DFT results

Calculations on the PtIr₃(100) surface (I4/mmm) (3.8-Å-thick slab) with DFT-PBEsol yield a work function φ of 5.84 eV.

Calculations on the 9R Cu(0001) surface (12.4-Å-thick slab) with DFT-HSE06 (remark: doubtful: the k-mesh, or the interpolation on it, may be too coarse) yield a work function φ of 4.59 eV. Experiment gives Cu (Fm-3m) a work function of 4.8 eV (surface before alkali metal deposition).

Calculations on the Cu₂La₂O₅(100) surface (Pbam) (8.1-Å-thick slab) with r²SCAN+SOC yield a work function φ of 3.40 eV.

Calculations on the AgSr₂Ge₂(001) surface (C2/m) (9.8-Å-thick slab) with DFT-PBEsol yield a work function φ of 2.94 eV.

With r²SCAN+rVV10, we obtain for the Zn₅MnHf₆(001) surface (Immm) (13.7-Å-thick slab) a work function φ of 4.52 eV.

With HISS, we obtain for a thin (100)-oriented layer of FeSb₂O₆ (about 9 Å thick, with selenium in place of the outermost oxygen) (remark: doubtful: this k-mesh is coarse for a metal) a work function φ of 6.16 eV.

With N12, we obtain for the CuCoTi₆(100) surface (I4/mmm) (10.5-Å-thick slab) a work function φ of 3.59 eV.

Calculations on a thin (101)-oriented layer of CuIrRu (about 10 Å thick, with rhodium in place of the outermost copper) with HISS yield a work function φ of 4.75 eV.

With vdW-DF2, we obtain for the Ni₃Co(110) surface (P4/mmm) (6.9-Å-thick slab) a work function φ of 4.59 eV.

With DFT-HSE06, we obtain for the ZnCu₂CaBa₂O₆(101) surface (P4/mmm) (7.3-Å-thick slab) a work function φ of 4.06 eV.

Calculations on the Ta₂C(10-10) surface (P-31m) (12.4-Å-thick slab) with DFT-r2SCAN yield a work function φ of 3.48 eV.

Calculations on the Al₃ZnCa₃Ge₂(10-10) surface (P-62m) (6.0-Å-thick slab) with BEEF-vdW yield a work function φ of 3.52 eV.